Computed values

Mo(N(CH3)2)4 adsorbed on Mo(110) precovered with 24.0 B per nm², 1.75 nm² cell by rev-vdW-DF2 (remark: the search may have missed a lower arrangement of the layer) -> Bader charge on the adsorbate (net) -0.16 e, ΔΦ_ads -1.35 eV, highest harmonic wavenumber of the adsorbate 3081 cm-1
c-[C(C(C)(CH₃))CHCC(C)CHCH] adsorbed on Ru(101̄1) by rev-vdW-DF2 -> Bader charge on the adsorbate (net) -1.50 e, adsorbate-induced work function change, one adsorbate per 1.59 nm² -0.55 eV, highest harmonic wavenumber of the adsorbate 3082 cm-1
SiH₃SiH₂* on Rh(111) at an acac precoverage of 1.3 nm⁻², 1.57 nm² cell, acac: acetylacetonate by rev-vdW-DF2 -> Bader charge on the adsorbate (net) 0.02 e, ΔΦ_ads 0.05 eV, highest harmonic wavenumber of the adsorbate 2163 cm-1
BMe3 adsorbed on Ir(111), with a quarter layer of O in fcc hollows (2×2), coverage 0.98 per nm², intact by r²SCAN+rVV10 -> Bader charge on the adsorbate (net, positive for electron loss) 0.08 e, change in work function on adsorption (ΔΦ) 0.19 eV
O3 adsorbed on α-quartz SiO2(0001) with 9.7 geminal silanols per nm², coverage 0.70 per nm², intact by r²SCAN+rVV10 -> Bader charge on the adsorbate (net, positive for electron loss) -0.02 e, vacuum level shift upon adsorption -0.22 eV
C2* on N/Ti-terminated TiN(100) by rev-vdW-DF2 -> Bader charge on the adsorbate (net) -1.10 e, adsorbate-induced work function change, one adsorbate per 1.07 nm² 1.13 eV, highest harmonic wavenumber of the adsorbate 1756 cm-1